Calculated properties

According to r²SCAN, half-Heusler HfCoBi [#216] has a c44 of 60.68 GPa, a Hill-averaged Poisson ratio of 0.274, a polycrystalline longitudinal sound velocity of 4.283 km s⁻¹, a transverse elastic wave velocity in the polycrystal of 2.390 km s⁻¹ and a Debye temperature from elastic constants of 295.3 K.
At the Stillinger-Weber (force field) level, Hg4Se3Te [P3m1] shows a c44 of 15.68 GPa, a Hill-averaged Poisson ratio of 0.343, a polycrystalline longitudinal sound velocity of 2.929 km s⁻¹, a transverse elastic wave velocity in the polycrystal of 1.431 km s⁻¹ and a Debye temperature from elastic constants of 154.9 K.